Task: estimate the LAK on r2SCAN geometries result for an O atom (neighbours Zn at 2.03 Å (which has 4 O), In at 2.06 Å (3 O), In at 2.08 Å (5 O); 5.52 Å from the defect) at an O vacancy holding one H (charge 0; as H on metal; the missing O was bonded to 1 In, 1 Ga and 1 Zn; nearest metals In at 2.1 Å, Zn at 2.1 Å, Ga at 3.0 Å, Ga at 3.5 Å and Zn at 3.7 Å) in amorphous InGaZnO4 of low density (4.75 g/cm³) (remark: not checked against measurements; a learned potential made the glass; this form is never the stable one in HSE06).
Answer: oxygen-17 isotropic hyperfine coupling (HFC) -69.0 MHz, smallest-magnitude ¹⁷O A-tensor principal component -49.0 MHz, intermediate-magnitude principal value of the ¹⁷O hyperfine tensor -49.0 MHz and ¹⁷O hyperfine principal value (largest in magnitude) -109 MHz

Task: estimate the HSE06 on r2SCAN geometries result for Cr on Si's site at the Si core of the basal 90° Shockley partial in SiC (space group P63mc, no. 186) (4H polytype, Burgers vector 1/3⟨1-100⟩, line along ⟨11-20⟩, glide plane (0001), core structure: glide set, with the single-period reconstruction, one defect per 12.3 Å of line) (remark: not checked against measurements).
Answer: stable q (core site, E_F − E_V = E_g/2) 0.00 e, equilibrium charge state q in the bulk for E_F = E_VBM + E_g/2 0.00 e, core-site defect level (+1/0) above bulk E_v 1.28 eV, core-site defect level (0/-1) above bulk E_v 1.72 eV, ε(+1/0) − E_VBM in the bulk 0.01 eV and ε(0/-1) − E_VBM in the bulk 2.36 eV